With HSE06 on r2SCAN+rVV10 geometries, we obtain for HfO₂:Ce (Pca2₁, Ce on 6.25% of cation sites) ((001) thin film under -3% biaxial strain, one quasirandom Hf₃₀Ce₂O₆₄ supercell) (remark: not checked against measurements) a calculated electronic band gap (counting any defect levels) of 4.18 eV. Calculations on the reaction AlMe2(OiPr) → C5H12AlO* + H* (by C-H scission; AlMe2(OiPr) = isopropoxodimethylaluminium) at a full inhibitor layer of butanethiol (bound by BuSH → C4H9S* + ½ H2; 6.1 per nm²), less one molecule per cell, on bare Cu(111) (1.48 nm² cell, gas at 10 Pa) with transition-state theory on optB88-vdW//r2SCAN+rVV10 (remark: not checked against measurements; an unconfirmed saddle; the inhibitors move aside, over an unknown barrier; with estimated vibrations) yield a common logarithm of the forward reaction rate coefficient (per second, from the adsorbed state) at 250 °C of -1.0. With rev-vdW-DF2, we obtain for the reaction O2* → 2 O* on Si-terminated hexagonal MoSi2(10-11) (remark: not checked against measurements) a ΔrE for separately adsorbed species of -4.03 eV. Calculations on the unimolecular decomposition of ReO₂Cl₃(g) to ReOCl₃(g) and O(g) with PBE0-D3(BJ)//ωB97X-D3(BJ) (remark: not checked against measurements) yield a BDE at 0 K of 4.38 eV. Calculations on substitutional Mn on the Se site in freestanding 2H-WSe₂ monolayer with rev-vdW-DF2 (remark: not checked against measurements) yield a formation energy when neutral (from α-Mn and solid Se) of 3.41 eV. With ωB97M-V//ωB97X-D3(BJ), we obtain for the gas-phase dissociative electron attachment e⁻ + GeCl2(NMe3) → GeCl2⁻ + NMe3 (remark: not checked against measurements) a thermodynamic energy threshold E_thr at 0 K of -0.28 eV. Calculations on NO* on Ru(0001) at an EtCp precoverage of 1.9 nm⁻² (cell cross-section 1.59 nm^2) with rev-vdW-DF2 (remark: this method missed its lab check on clean surfaces) yield an adsorption energy (negative values indicate binding) of -3.01 eV. With r²SCAN, we obtain for an O atom (neighbours Ga at 1.82 Å (which has 4 O), Ga at 1.86 Å (4 O), Ga at 2.26 Å (6 O); 3.68 Å from the defect) at an O vacancy holding one H (charge +1; as H on metal; the missing O was bonded to 1 In and 2 Zn; nearest metals Zn at 1.8 Å, In at 2.0 Å, Zn at 2.8 Å, Zn at 2.9 Å and Zn at 3.0 Å) in amorphous InGaZnO_x (In/Ga/Zn molar ratio 1/1/2) (remark: not checked against measurements; a learned potential made the glass; without the cell's charged background, about 0.2 eV higher per unit of positive charge; with the core hole its sign may differ) an initial-state chemical shift of the O 1s binding energy from its mean in the defect-free film of 0.10 eV and an initial-state O 1s core-level shift (CLS) from the same atom's binding energy in the pristine structure of -0.55 eV. With r2SCAN ΔSCF on r2SCAN+rVV10 geometries, we obtain for an N atom (bonded to 2 C and Si, and to Si of the surface; one of 2 alike) of intact adsorbed SiMe2(NMe2)2 on bare CoSi2(111), ending in a Si-Co-Si trilayer (coverage 0.91 per nm²) (remark: its lab check passed, but had no case like this) a N 1s core-electron binding energy (CEBE) from EF on a scale anchored to one measured line of 400.07 eV. Calculations on the gas-phase dissociative ionization e⁻ + SiMe(OMe)3 → SiMe(OMe)2 + OCH3⁺ (rearranged) + 2 e⁻ with B2GP-PLYP-D3(BJ)//ωB97X-D3(BJ) (remark: not checked against measurements) yield a thermodynamic energy threshold E_thr at 0 K of 12.41 eV. With HSE06 at r2SCAN's lattice, we obtain for the Hᵢ-Hᵢ complex in cuprite (Cu₂O) (charge 0, C1 symmetry, local vibrational mode: the 2nd highest of 6 found about its light atoms, mainly a stretch of Cu-H) (remark: the structure may be metastable in r2SCAN; the defect has a further local mode, which wasn't calculated; rough, as the stretch pulls hard on its neighbours) a ν_harm of 1682 cm-1. With GGA-PBEsol, we obtain for Naᵢ in monoclinic ZrO₂ (space group P2₁/c, #14) (in the lowest-energy configuration along its migration path) (remark: a rival form or path lies close; not checked against measurements) a P_min (q = +1, EF at VBM), lowest principal value of the elastic dipole tensor Pij (P > 0 for expansion) of 2.1 eV, an intermediate principal value of the elastic dipole tensor (positive = expansive) for charge state +1, Fermi level at the VBM of 10.3 eV and a P_max(q = +1, EF = E_VBM), largest eigenvalue of the elastic dipole tensor (positive = expansion) of 12.9 eV.